r2SCAN meta-GGA gives YZnGe in No. 194 a shear modulus G of 62 GPa and an elastic modulus (E) of 150 GPa.
r2SCAN+rVV10 predicts that B3ON2F in P21 has a shear modulus G of 27 GPa and an elastic modulus (E) of 69 GPa.